DFT results

formula & space group & theory & volume [Å³/atom] \\
\hline
Cs$_{5}$Cd$_{2}$Tl$_{11}$ & No. 38 & r2SCAN+rVV10 & 37 \\
NiCo$_{2}$Cl$_{6}$ & No. 164 & r2SCAN+U & 22 \\